First-principles data

crystal & symmetry & method & result \\
\hline
SrY2S3 & Immm & DFT-r2SCAN & daylight through a 10 nm film 88 %; width of hyperbolic range 0.00 eV; mean interband ε2 from 800 to 2500 nm 7.4 \\
Ba$_{7}$RhAu$_{4}$ & Cm, #8 & DFT-r2SCAN & formation energy -0.57 eV per atom \\